Calculated properties

When a sheet of YCl (space group R3̄m, no. 166) (1 ML) is calculated with DFT-LDA, the work function is 5.06 eV.